DFT results

## ErFe2B2(100) [I4/mmm, no. 139], 3.6 Å film
TM results
remark: doubtful: it includes the strain energy of another functional's geometry
surface energy per unit area: 2.40 J m⁻²

## copper(II) tantalate [Imm2, no. 44]
HSE results
largest on-site spin moment: 0.754 Bohr magnetons